- amorphous MoO₃ slab model of molybdenum native oxide with 4.1 OH/nm² compared to an amorphous SiO₂ slab with 4.1 OH/nm², initial uptake of MoCl5 after the inhibitor butanethiol (100 Pa; a full layer wherever it stays), at 10 Pa precursor: transition-state theory on HSE06-D3(BJ)//r2SCAN+rVV10 (no better than guessing on published processes) (remark: r2SCAN+rVV10 missed its lab check on sticking probabilities; first steps on ideal surfaces, not a film's selectivity; one patch of a glass that a learned potential made; the limits are for a further step that takes 1 s or no time; the slab has a lower form; this approach missed its lab check on selectivity; uptake on SiO2 may be too low; uptake on oxidised Mo is rough) lower bound on log10 of the oxidized Mo:SiO₂ uptake-rate ratio at 250 °C -17.0, lower bound on log10 of the oxidized Mo:SiO₂ uptake-rate ratio at 400 °C -16.3, log10 of the oxidized-Mo/SiO₂ uptake rate ratio, upper limit, at 250 °C -3.9, log10 of the oxidized-Mo/SiO₂ uptake rate ratio, upper limit, at 400 °C -3.1